Calculated properties

We ran B2GP-PLYP-D3(BJ)//ωB97X-D3(BJ) on the gas-phase electron–CrO2Cl(NH2) collision process yielding the CrOCl(NH2)⁺ fragment ion, a neutral O atom and 2 free electrons (remark: not checked against measurements; the double hybrid and the other functionals disagree) and found that its thermochemical threshold energy at 0 K is 15.76 eV. We ran CCSD(T)//ωB97X-D3(BJ) on the gas-phase ion-pair formation e⁻ + Si(CF3)F2 → SiF2⁻ + CF3⁺ + e⁻ (remark: not checked against measurements) and found that its thermochemical threshold energy at 0 K is 10.18 eV. When the gas-phase dissociative ionization e⁻ + SnH(OMe)2 → Sn(OMe)2⁺ (rearranged) + H + 2 e⁻ is calculated with PBE0-D3(BJ)//ωB97X-D3(BJ) (remark: not checked against measurements), the thermochemical threshold energy at 0 K is 9.17 eV. We ran CCSD(T)//ωB97X-D3(BJ) on the gas-phase ion-pair formation e⁻ + EtCOMe → CH3CH2CO⁺ + CH3⁻ + e⁻ (parent molecule: 2-butanone) (remark: not checked against measurements) and found that its thermochemical threshold energy at 0 K is 10.26 eV. When the gas-phase electron–CoOI collision process yielding the CoI⁺ fragment ion, a neutral O atom and 2 free electrons is calculated with ωB97M-V//ωB97X-D3(BJ) (remark: not checked against measurements; unsure, as CCSD(T) disagrees), the thermochemical threshold energy at 0 K is 12.15 eV. When the CH2FCF2 + H⁻ channel of DEA to gaseous CH2FCHF2 (parent molecule: 1,1,2-trifluoroethane) is calculated with ωB97M-V//ωB97X-D3(BJ) (remark: not checked against measurements), the thermochemical threshold energy at 0 K is 3.52 eV. When the gas-phase ion-pair formation e⁻ + YH(OMe)2 → Y(OMe)2⁺ + H⁻ + e⁻ is calculated with B2GP-PLYP-D3(BJ)//ωB97X-D3(BJ) (remark: not checked against measurements), the thermochemical threshold energy at 0 K is 7.76 eV. We ran PBE0-D3(BJ)//ωB97X-D3(BJ) on gas-phase OH⁺ formation via e⁻ + PdO(OH) → PdO + OH⁺ + 2e⁻ (remark: not checked against measurements) and found that its thermochemical threshold energy at 0 K is 15.70 eV.